DFT results

gaseous [CuBr]2, name: copper monobromide dimer; CCSD(T)//ωB97X-D3(BJ); vertical ionization energy: 9.24 eV